Simulation summary

Task: estimate the PBEsol result for the (001) surface of In2SnO5 (Cmcm) (5.2 Å film).
Answer: γ_surf 1.30 J/m^2

Task: estimate the vdW-DF3-opt2 result for the MoPdV2 (110) surface (#123) (t_film = 8.7 Å) (remark: doubtful: it includes the strain energy of another functional's geometry).
Answer: γ_surf 2.41 J/m^2

Task: estimate the rigid-ion Morse (force field) result for the (010) face of ScAlO3 (scandium aluminate) (#11) (t_film = 9.7 Å).
Answer: γ_surf 1.92 J/m^2

Q: What does BEEF-vdW give for the AlGaSe4Sr (101) surface (#125) (t_film = 4.8 Å) (remark: doubtful: it includes the strain energy of another functional's geometry)?
A: The γ_surf is 0.33 J/m^2.

Task: estimate the PET-OMAD-S (machine-learned potential) result for the CGe2Si7 (11-20) surface (#160) (t_film = 7.5 Å).
Answer: γ_surf 1.05 J/m^2

Task: estimate the r2SCAN+SOC result for the D1a MoNi4 (101) surface (t_film = 6.0 Å) (remark: doubtful: it includes the strain energy of another functional's geometry).
Answer: γ_surf 3.05 J/m^2

Task: estimate the OFR2 result for the Au5Sn4 (001) surface (#87) (t_film = 8.1 Å) (remark: doubtful: it includes the strain energy of another functional's geometry).
Answer: γ_surf 0.54 J/m^2

Task: estimate the MACE-MPA-0 (machine-learned potential) result for the Al2Fe3 (010) surface (#43) (t_film = 9.2 Å).
Answer: γ_surf 1.99 J/m^2